Simulation summary

| Formula | Symmetry | System | Theory | Remark | VBM depth below vacuum [eV] |
|---|---|---|---|---|---|
| TiGeO4 | Cmmm | (010) surface, 16.3 Å film | PBEsol | - | 7.68 |
| In2SeS | R3m | sheet, 2 layers | RPBE+D3 | doubtful | 5.97 |
| MgTe | P63mc | (10-10) surface, 11.8 Å film | HSE06@PBE | - | 6.15 |
| YSc2AlN4 | R3m | (11-20) surface, 4.8 Å film | PBE | - | 3.54 |
| SrCuO2 | Cmcm | (001) surface, 4.0 Å film | LDA | - | 4.35 |
| schiavinatoite (BNbO4) | - | (110) surface, 6.7 Å film | HSE06@PBE | - | 9.09 |
| InGaN2 | Cm | (010) surface, 10.1 Å film | PBEsol | - | 5.54 |
| HgZn2SeTe2 | Imm2 | (100) surface, 6.4 Å film | PBEsol | - | 5.19 |
| BeZnO2 | I-42d | (110) surface, 9.1 Å film | HSE06@PBE | - | 7.77 |
| W2MoTe3SSe2 | - | sheet | revTPSS | doubtful | 4.82 |
| Mn2HgS3 | Imm2 | (100) surface, 8.1 Å film | revPBE | - | 4.44 |
| Ca2PbO4 | Pbam | (010) surface, 14.6 Å film | HSE06@PBE | - | 6.05 |